{"formula": "rhombohedral LaAlO3", "sg": "R-3c", "case": "F on O's site, charge +1, atom: Al with 5 O at 1.82 to 1.88 Å and 1 F at 2.02 Å, 2.0 Å from the defect", "xc": "PBEsol ΔSCF on r²SCAN geometries", "remark": "such values missed their lab check, which had only other elements", "ΔE_B(Al 2p) relative to the perfect crystal [eV]": 0.39}
{"formula": "H3PO4-induced splitting of Si(OH)3-NHSi(CH3)3 (SiCN model cluster) at its Si–N bond under aqueous conditions", "case": "3 extra explicit H2O, [etchant] = 1 M, associative pathway", "xc": "LC-ωPBE-D3(BJ)/SMD//B3LYP-D4", "remark": "this method missed its lab check; ωB97M-V's Si-N barriers are far below those from measured etch rates", "activation free energy at 25 °C (largest rise from the reactants or any earlier minimum) [kJ mol⁻¹]": 24.3, "log10 of the per-bond transition state theory rate in s⁻¹ at 25 °C in 1 M etchant": 8.5}
{"formula": "low-density amorphous InGaZnO4 (5.24 g/cm³)", "case": "O atom (bonded to 1 In, 1 Ga and 1 Zn; to 2 In, 1 Ga and 1 Zn without the defect; 2.91 Å from the defect) at interstitial H (charge -1; as H on metal; nearest metals Ga at 1.6 Å, Ga at 2.5 Å, In at 2.7 Å, Ga at 3.2 Å and Ga at 3.8 Å)", "xc": "DFT-r2SCAN", "remark": "not checked against measurements; a learned potential made the glass; usually not the lowest form at this charge; without the cell's charged background, about 0.2 eV higher per unit of positive charge; with the core hole its sign may differ", "initial-state contribution to the O 1s binding energy shift from the average over O atoms in the defect-free film [eV]": 0.39, "initial-state O 1s core-level binding energy shift relative to the same atom in the defect-free structure [eV]": -0.13}
{"formula": "the gas-phase reaction NiCl2(PMe3)2 → NiCl2(PMe3) + PMe3", "xc": "a collision-limit estimate on CCSD(T)//PBE0-D3(BJ)", "remark": "not checked against measurements; a ground state's spin is unsure; a large T1 diagnostic", "log10 of the upper-bound first-order rate constant (s⁻¹) in the high-pressure limit at 200 °C": 2.0, "log10 of the upper-bound first-order rate constant (s⁻¹) in the high-pressure limit at 300 °C": 5.2, "log10 of the upper-bound first-order rate constant (s⁻¹) in the high-pressure limit at 400 °C": 7.5}
{"formula": "gas-phase dissociative electron attachment e⁻ + BMeCl2 → BCl2 + CH3⁻", "xc": "B2GP-PLYP-D3(BJ)//ωB97X-D3(BJ)", "remark": "not checked against measurements", "reaction threshold energy from thermochemistry at 0 K [eV]": 4.49}
{"formula": "octafluorocyclobutane adsorbed on amorphous SiO2 with 4.1 OH per nm²", "case": "molecularly adsorbed at 0.69 per nm²", "xc": "r²SCAN+rVV10", "remark": "one small patch, and a learned potential made the glass; the surface is metastable, as it has a lower form", "Q_Bader(adsorbate), net [e]": -0.03, "ΔE_vac on adsorption [eV]": -0.03}
{"formula": "MoSi2", "sg": "I4/mmm", "case": "C11b structure, in tension along [111], other stresses relaxed", "xc": "RPBE", "true tensile stress at 1% strain [GPa]": 4.33, "true tensile stress at 2.5% strain [GPa]": 10.3, "true tensile stress at 5% strain [GPa]": 18.5, "true tensile stress at 7.5% strain [GPa]": 24.8, "true tensile stress at 10% strain [GPa]": 29.6}
{"formula": "SrPdGe3", "sg": "I4mm", "case": "r2SCAN structure", "xc": "DFT-PBEsol", "ρ₀λ product along a (constant mean free path approximation) [×10⁻¹⁶ Ω m²]": 13.6, "c-axis ρ₀λ figure of merit in the constant-mean-free-path approximation [×10⁻¹⁶ Ω m²]": 20.5, "ρλ product (constant mean free path, from the direction-averaged conductivity) [×10⁻¹⁶ Ω m²]": 15.3}
{"formula": "AlH3(NH3) → AlH2(NH3) + H (gas phase)", "xc": "B2GP-PLYP-D3(BJ)//ωB97X-D3(BJ)", "remark": "not checked against measurements", "bond cleavage energy at 0 K [eV]": 3.67}
{"formula": "2×1-reconstructed Si(001) with rebonded SB steps, otherwise H-terminated", "case": "reaction Ge2H6(g) → Ge2H5* + H* (dissociative adsorption) at two neighbouring rebonded atoms at a step's foot (bare Si and bare Si), lateral cell area of 4.73 nm²", "xc": "r²SCAN+rVV10", "remark": "this method missed its lab check on barriers; the saddle may be that of another motion", "ΔE‡ (from the adsorbed state) [eV]": 0.05, "ΔE_TS with reactants at infinite separation as reference [eV]": -0.38, "backward reaction barrier [eV]": 2.40, "overall reaction barrier, maximum energy rise from any state to a subsequent state [eV]": 0.05}
{"formula": "slab model of the orthorhombic Pca21 HfO2 (011) surface (free-standing, 8 cation layers)", "case": "polar axis along c, 1×2 cell, F⁻ adsorption on the positive face and F-for-O substitution on the negative face, 1 of each per 74 Å² cell", "xc": "r²SCAN+rVV10", "remark": "not checked against measurements", "E_rel of the parent crystal (reference: bulk monoclinic P21/c) [meV per cation]": 44.8, "vacuum level on the side the polarization points toward minus that on the opposite side [eV]": -0.39}
{"formula": "B at the Σ11 (113)[1-10] symmetric tilt grain boundary in fcc Ir", "case": "one solute atom per 0.86 nm²", "xc": "DFT-r2SCAN", "remark": "this method missed its lab check", "minimum segregation energy over all sites, relative to an interstitial site in bulk Ir (negative if bound) [eV]": -1.12}
{"formula": "monoclinic HfO2(001) between Ti3AlC(001) electrodes", "case": "Ti atom (bonded to 2 C at 2.09 to 2.10 Å and 4 Al at 2.78 to 2.99 Å; 4.1 Å into the electrode from the electrode's outer plane) in a stack", "xc": "LAK ΔSCF on r²SCAN geometries", "remark": "atoms' shifts narrowly missed their lab check; one small model of the interface; the stack's own moments are left out", "Ti 2p3/2 core-electron binding energy (CEBE) from the Fermi level, with one-line calibration to experiment [eV]": 454.16, "Ti 2p BE shift vs. the electrode-interior average [eV]": 0.05}
{"formula": "the gas-phase ion-pair formation e⁻ + MgCl(SMe) → MgCl⁺ + SMe⁻ + e⁻", "xc": "CCSD(T)//ωB97X-D3(BJ)", "remark": "not checked against measurements", "reaction threshold energy from thermochemistry at 0 K [eV]": 9.10}
{"formula": "monoclinic Ga2O3 (gallium oxide)", "sg": "C2/m, monoclinic", "case": "β-Ga2O3 prototype, lattice parameters b < c < a, monoclinic angle β = 104°, equal biaxial tensile strains in (010), σ_⊥ = 0", "xc": "DFT-r2SCAN", "min. phonon freq. (4% biaxial strain, small-supercell q-points, excl. Γ acoustic modes, imaginary if < 0) [THz]": 3.17, "min. phonon freq. (6% biaxial strain, small-supercell q-points, excl. Γ acoustic modes, imaginary if < 0) [THz]": 3.00}
{"formula": "Mo(CH2CHCH2)4* + O* → Mo(CH2CHCH2)3* + CH2CH(CH2)O* on Mo(110)", "xc": "optB88-vdW//rev-vdW-DF2", "remark": "the same calculation in rev-vdW-DF2 missed its lab check; only an estimate, as no saddle converged", "E_a relative to separately adsorbed reactants [eV]": 2.21}
{"formula": "hydroxylated m-ZrO2(-111) with 4.5 × 10¹⁴ bridging OH/cm²", "case": "reaction O-H* + Zr(NMe2)4 → O-Zr(NMe2)3* + HNMe2 (Zr(NMe2)4 = tetrakis(dimethylamido)zirconium) at a full inhibitor layer of (dimethylamino)trimethylsilane (bound by SiMe3(NMe2) + H* → SiC3H9* + C2H7N; 3.0 per nm²), less one molecule per cell,, A = 1.33 nm², P = 10 Pa", "xc": "transition-state theory on HSE06-D3(BJ)//r²SCAN+rVV10", "remark": "not checked against measurements; a higher saddle may lie on the way; an unconfirmed saddle; with estimated vibrations", "log10 of the site-normalised net rate (s⁻¹) at 150 °C, parallel reactions not considered": 3.2, "log10 of the site-normalised net rate (s⁻¹) at 250 °C, parallel reactions not considered": 1.4, "log10 of the site-normalised net rate (s⁻¹) at 350 °C, parallel reactions not considered": 0.2}
{"formula": "aqueous cleavage of the Si-Si bond of SiH2(OH)-SiH2BH3⁻ (a cluster model of boron-doped silicon) by HF2⁻", "case": "3 extra explicit H2O, [etchant] = 1 M, associative pathway", "xc": "PBE0-D3(BJ)/SMD//B3LYP-D4", "remark": "this method missed its lab check; the change with temperature is unreliable; continuum solvation is poor at so high a charge", "log10 of the per-bond transition state theory rate in s⁻¹ at 80 °C in 1 M etchant": -7.9}
{"formula": "free pair of neutral krypton and osmium atoms", "case": "lowest state found, E(AB) − E(A) − E(B)", "xc": "scalar-relativistic r²SCAN", "remark": "not checked against measurements; lacks spin-orbit coupling, which matters here", "energy relative to the separated atoms at R = 3 Å [eV]": 0.016, "energy relative to the separated atoms at R = 3.25 Å [eV]": -0.024}
{"formula": "4H-SiC (P63mc) doped with nitrogen to 1.3×10²¹ cm⁻³ (2.78% of the silicon sites)", "case": "ordered neutral k-site dopants, 4 C neighbors, undoped-host lattice (r2SCAN), site sym. m, w/o SOC", "xc": "DFT-r2SCAN", "remark": "not checked against measurements; another form is close in energy, and other methods may prefer it", "computed bandgap from the top of the filled bands to the bottom of the empty bands in the doped cell, on the sampled k-mesh [eV]": 0.507}
{"formula": "an isolated pair of neutral He and Pt atoms", "case": "lowest electronic state found, relative to the separate atoms", "xc": "scalar-relativistic r²SCAN", "remark": "not checked against measurements", "energy relative to the separated atoms at R = 0.35 Å [eV]": 701.9, "energy relative to the separated atoms at R = 0.4 Å [eV]": 493.8, "energy relative to the separated atoms at R = 0.45 Å [eV]": 353.4, "energy relative to the separated atoms at R = 0.5 Å [eV]": 256.6}
{"formula": "AlH3Cl* + CoCl* → AlH2Cl* + CoHCl* step on the (110) surface of CoAl with mixed Al/Co termination", "xc": "RPBE//rev-vdW-DF2", "remark": "this method puts whole depositions too far uphill; the program warned about an electronic state", "reaction energy for separately adsorbed reactants and products [eV]": -0.59}
{"formula": "antipolar orthorhombic (Pbca) HfO2 with Bi on 6.25% of the cation sites and compensating vacancies on 1.56% of the O sites", "case": "stress-free, one quasi-random Hf30Bi2O63 cell", "xc": "HSE06 on r²SCAN+rVV10 geometries", "remark": "not checked against measurements", "energy of the highest filled state with respect to the polar Pca2_1 phase's, with the anions as the alignment reference [eV]": 0.04, "E_CBM − E_CBM(polar Pca21 phase), aligned at the anions [eV]": -0.03}
{"formula": "aqueous equilibrium [CeF4(H2O)4]⁻ + F⁻ ⇌ [CeF5(H2O)]²⁻ + 3 H2O", "xc": "PBE0-D3(BJ)/SMD//B3LYP-D4 with 12 explicit outer waters", "remark": "the same calculation in ωB97M-V/SMD missed its lab check; the method's mean absolute error on like measurements is 2.2 log units", "common logarithm of the equilibrium binding constant at 25 °C": 0.3}
{"formula": "a-SiO2 on a-InGaZnO4", "case": "Ga atom (bonded to 4 O at 1.81 to 1.93 Å; 3.2 Å from the defect's centre; 3.6 Å into the amorphous InGaZnO4 from the interface) at an O vacancy (charge +2; 1.3 Å into the amorphous InGaZnO4 from the interface) in a stack", "xc": "r²SCAN ΔSCF on HSE06 geometries", "remark": "atoms' shifts narrowly missed their lab check; one small model of the interface; includes a wider rearrangement of the stack; atoms move off their sites", "change in the same atom's Ga 2p binding energy on introducing the defect [eV]": 0.60}
{"formula": "hexafluorobutadiene adsorbed on bare Ti(0001)", "case": "molecularly adsorbed at 0.84 per nm²", "xc": "r²SCAN+rVV10", "remark": "the slab's magnetism is unchecked; the slab's magnetism is probably much exaggerated; at best metastable, as a reacted form is lower in r2SCAN+rVV10", "work function change upon adsorption [eV]": -0.45, "adsorbate spin magnetic moment from Hirshfeld partitioning (absolute value) [μB]": 0.29}
{"formula": "amorphous Al2O3 with 7.2 OH/nm²", "case": "reaction O-H* + Ru(cymene)(chd) → O-Ru(cymene)(chd·H)* (Ru(cymene)(chd) = (1,3-cyclohexadiene)(p-cymene)ruthenium), slab cell with a surface area of 1.11 nm²", "xc": "rev-vdW-DF2//r²SCAN+rVV10", "remark": "r2SCAN+rVV10 missed its lab check on barriers; a lower path may exist; crowded by its periodic images; one patch of a glass that a learned potential made; the saddle may be that of another motion; the slab has a lower form", "ΔE‡ relative to the separated reactants [eV]": -0.08}
{"formula": "amorphous In-Ga-Zn-O (In:Ga:Zn = 2:1:1)", "case": "O atom (bonded to 2 In and 1 Ga; to 2 In, 1 Ga and 1 Zn without the defect; 3.15 Å from the defect) at interstitial H (charge -1; as a hydroxyl; nearest metals In at 2.6 Å, In at 2.7 Å, Zn at 2.8 Å, Ga at 2.8 Å and Zn at 3.2 Å)", "xc": "DFT-r2SCAN", "remark": "such values missed their lab check; a learned potential made the glass; it may ionize in a larger cell; metals trap two of the electrons, and in HSE06 such forms are almost never as stable as charge +1; the sign means little, as η is near 1", "¹⁷O quadrupole coupling C_Q (eQV_zz/h) [MHz]": 4.21, "quadrupole asymmetry parameter η": 0.98}
{"formula": "(110) generalized stacking fault at u = 0.5b (b = 1/2[1-11]) in a bcc W0.25Ta0.75 random solid solution", "case": "no segregation", "xc": "PBEsol on r²SCAN geometries", "remark": "not checked against measurements", "generalised stacking fault energy [mJ/m²]": 1025}
{"formula": "CoSi2(111) (bare, Si-Co-Si termination)", "case": "O atom (bonded to C and Si) of intact adsorbed Si(OEt)4, coverage 0.91 × 10¹⁴ cm⁻²", "xc": "r²SCAN ΔSCF on r²SCAN+rVV10 geometries", "remark": "not checked against measurements", "initial-state part of the O 1s shift (relative to O bonded to C and Si in gaseous Si(OEt)4, after adding the adsorbate-free surface's work function) [eV]": 1.79}
{"formula": "gas-phase dissociative ionization e⁻ + C2HF3 → CHF=CF + F⁺ + 2 e⁻", "case": "parent molecule: trifluoroethylene", "xc": "B2GP-PLYP-D3(BJ)//ωB97X-D3(BJ)", "remark": "this method's mean absolute error is over its lab check's limit", "reaction threshold energy from thermochemistry at 0 K [eV]": 22.79}
{"formula": "W(110) (clean surface)", "case": "methoxo(methyl)bis(methylcyclopentadienyl)hafnium adsorbed on a full inhibitor layer of bis(dimethylamino)dimethylsilane (bound by SiMe2(NMe2)2 → SiC4H12N* + C2H6N*; 1.3 per nm²), less one molecule per cell,, A = 1.48 nm², P = 10 Pa", "xc": "transition-state theory on r²SCAN+rVV10", "remark": "not checked against measurements; with estimated vibrations", "log10 θ_eq of the intact molecule at 250 °C, neglecting reactions": 0.0}